Simulation summary

W2Mo2S7Te (P3m1, #156), neutral Vac_W (site 1 of 2), supercell size: 36 atoms / HSE06@PBE / calculated widest DOS gap near the Fermi level E_F 0.871 eV / calculated occupied-unoccupied gap 0.871 eV
In2S3 (Cc) / HSE06@PBE / calculated widest DOS gap near the Fermi level E_F 2.518 eV / calculated occupied-unoccupied gap 2.518 eV [measured: In2S3 (β, I41/amd): band gap = 2.1 eV (indirect)]